With DD-RSH-CAM, we obtain for the point defect Au_Ga in hexagonal GaN a r_min(Au–N), charge state q = -2 of 2.16 Å and an Au dopant offset from the lattice site at q = -2 of 0.35 Å. Calculations on interstitial Au in h-BN (P63/mmc) with r2SCAN+rVV10 yield a r_min(Au–N), charge state q = +1 of 2.13 Å, a r_min(Au–B), charge state q = 0 of 2.16 Å and a r_min(Au–B), charge state q = -1 of 2.07 Å. With HSE06 hybrid DFT, we obtain for interstitial Au in wurtzite AlN (P63mc) a r_min(Au–N), charge state q = +2 of 1.97 Å, a r_min(Au–N), charge state q = +1 of 1.96 Å and a r_min(Au–N), charge state q = -1 of 2.11 Å.